Simulation summary

transition-state theory on optB88-vdW//r2SCAN+rVV10 gives methoxo(methyl)bis(methylcyclopentadienyl)hafnium adsorbed on a full inhibitor layer of pyridine (bound by pyridine → pyridine*; 2.5 per nm²), less one molecule per cell, on clean ruthenium (0001) surface (1.57 nm² of surface per supercell) (remark: not checked against measurements; with estimated vibrations) a Arrhenius activation energy of molecular desorption (250 °C) of 1.37 eV, a log10 of the rate constant of molecular desorption in s⁻¹ (150 °C) of 5.1, a log10 of the rate constant of molecular desorption in s⁻¹ (250 °C) of 8.2 and a log10 of the rate constant of molecular desorption in s⁻¹ (350 °C) of 10.3. transition-state theory on HSE06-D3(BJ)//r2SCAN+rVV10 gives MoCl5 adsorbed on a full inhibitor layer of 3-hexyne (bound by hexyne + H* → C6H11*; 2.5 per nm²) on amorphous HfO2 with 6.7 OH per nm² (1.19 nm² cell) (remark: not checked against measurements; one patch of a glass that a learned potential made; the adsorbed precursor is ionized, so this holds only at about one per cell; with estimated vibrations) a Arrhenius activation energy of molecular desorption (400 °C) of 1.26 eV, a log10 of the rate constant of molecular desorption in s⁻¹ (250 °C) of 4.3, a log10 of the rate constant of molecular desorption in s⁻¹ (400 °C) of 7.1 and a log10 of the rate constant of molecular desorption in s⁻¹ (550 °C) of 8.8. transition-state theory on HSE06-D3(BJ)//r2SCAN+rVV10 predicts that MoCl5 adsorbed on a full inhibitor layer of CF3C2H4SH (bound by CF3C2H4SH + OH* → C3H4SF3* + H2O; 2.7 per nm²), less one molecule per cell, on amorphous Al2O3 with 7.2 OH per nm² (1.11 nm² cell) (remark: not checked against measurements; one patch of a glass that a learned potential made; the slab has a lower form; with estimated vibrations) has a Arrhenius activation energy of molecular desorption (400 °C) of 1.93 eV, a log10 of the rate constant of molecular desorption in s⁻¹ (250 °C) of 0.8, a log10 of the rate constant of molecular desorption in s⁻¹ (400 °C) of 4.9 and a log10 of the rate constant of molecular desorption in s⁻¹ (550 °C) of 7.6. transition-state theory on r2SCAN+rVV10 gives (cyclopentadienyl)trimethoxohafnium adsorbed on a full inhibitor layer of (dimethylamino)trimethylsilane (bound by SiMe3(NMe2) + H* → SiC3H9* + C2H7N; 2.8 per nm²) on a-SiO2 slab with 4.1 surface OH per nm² (1.45 nm² of surface per supercell) (remark: not checked against measurements; one patch of a glass that a learned potential made; the slab has a lower form; with estimated vibrations) a Arrhenius activation energy of molecular desorption (250 °C) of 0.63 eV, a log10 of the prefactor of molecular desorption in s⁻¹ (250 °C) of 18.3, a log10 of the rate constant of molecular desorption in s⁻¹ (150 °C) of 10.8 and a log10 of the rate constant of molecular desorption in s⁻¹ (250 °C) of 12.3. transition-state theory on rev-vdW-DF2//r2SCAN+rVV10 predicts that RuO4 adsorbed on a-TiO2 slab with 4.1 surface OH per nm² (1.46 nm² of surface per supercell) (remark: not checked against measurements; one patch of a glass that a learned potential made) has a Arrhenius activation energy of molecular desorption (250 °C) of 0.34 eV, a log10 of the rate constant of molecular desorption in s⁻¹ (150 °C) of 12.1 and a log10 of the rate constant of molecular desorption in s⁻¹ (250 °C) of 12.9. transition-state theory on ωB97M-V//r2SCAN+rVV10 predicts that dicarbonyl(methylcyclopentadienyl)(nitrosyl)molybdenum adsorbed on amorphous Si3N4 with 4.3 NH2 and 4.3 NH per 100 Å² of surface (1.16 nm² of surface per supercell) (remark: not checked against measurements; one patch of a glass that a learned potential made; the slab has a lower form) has a Arrhenius activation energy of molecular desorption (250 °C) of 0.86 eV, a log10 of the rate constant of molecular desorption in s⁻¹ (150 °C) of 7.8, a log10 of the rate constant of molecular desorption in s⁻¹ (250 °C) of 9.8, a log10 of the rate constant of molecular desorption in s⁻¹ (350 °C) of 11.1 and a log10 of the rate constant of molecular desorption in s⁻¹ (450 °C) of 12.0. transition-state theory on rev-vdW-DF2//r2SCAN+rVV10 predicts that RuO4 adsorbed on a full inhibitor layer of butanethiol (bound by BuSH → C4H9S* + ½ H2; 5.6 per nm²) on bare TiN(100) slab (1.78 nm² of surface per supercell) (remark: not checked against measurements; the reference layer relaxed to a lower form; with estimated vibrations) has a Arrhenius activation energy of molecular desorption (250 °C) of 0.35 eV, a log10 of the rate constant of molecular desorption in s⁻¹ (150 °C) of 11.2, a log10 of the rate constant of molecular desorption in s⁻¹ (250 °C) of 12.0 and a log10 of the rate constant of molecular desorption in s⁻¹ (350 °C) of 12.5. transition-state theory on r2SCAN+rVV10 predicts that ZrCl4 adsorbed on a full inhibitor layer of butanethiol (bound by BuSH → C4H9* + S* + ½ H2; 2.7 per nm²) on bare W(110) (1.48 nm² cell) (remark: not checked against measurements; with estimated vibrations) has a Arrhenius activation energy of molecular desorption (250 °C) of 0.82 eV, a log10 of the prefactor of molecular desorption in s⁻¹ (250 °C) of 17.7, a log10 of the rate constant of molecular desorption in s⁻¹ (150 °C) of 7.8, a log10 of the rate constant of molecular desorption in s⁻¹ (250 °C) of 9.7 and a log10 of the rate constant of molecular desorption in s⁻¹ (350 °C) of 11.0.